r2SCAN on r2SCAN+rVV10 geometries gives the reaction Si-O + HBr → Si-Br + H-O of one molecule with one Si-O bond in amorphous Si<sub>40</sub>O<sub>70</sub> cell representing SiOₓ at x = 1.75 (one reaction site chosen for its low-lying saddle point, scissile bond 1.65 Å, target Si with a first shell of 3 O and 1 Si, leaving O shared by 2 Si at an angle of 135°) (remark: barely checked against measurements; the glass is a bond-switching model; probably about 0.2 eV too low, to judge by coupled cluster on molecules) a transition-state energy (relative to the free gas and the empty glass) of 0.63 eV and an activation barrier (from the molecule's lowest state beside the bond) of 0.47 eV. PBEsol predicts that HfO<sub>2</sub> (polar orthorhombic Pca2₁) doped with Be on 3.12% of the cation sublattice and charge-balanced by vacancies on 1.56% of O sites (film constrained in plane to the (111) net of the polar phase, biaxially strained by +2%, own lowest-energy orientation, alloy modeled by one Hf<sub>31</sub>BeO<sub>63</sub> SQS) (remark: not checked against measurements) has a shortest edge of the pseudocubic cell of 5.057 Å, a middle edge of the pseudocubic cell of 5.077 Å and a longest edge of the pseudocubic cell of 5.275 Å.